Simulation summary

orthorhombic Cd₂Eu₂KSb₃ (space group Pnma), 151Eu Mössbauer effect by r2SCAN+rVV10 → mean isomer shift against EuF3 -11.3 mm/s